{"compound": "amorphous InGaZnO4 of low density (4.75 g/cm³)", "system": "O atom (bonded to 1 Ga and 2 Zn at 1.80 to 2.11 Å), defect-free, quenched sample 8", "method": "LAK on r2SCAN geometries", "remark": "such values missed their lab check; a learned potential made the glass", "¹⁷O NMR quadrupolar coupling parameter C_Q [MHz]": 4.30}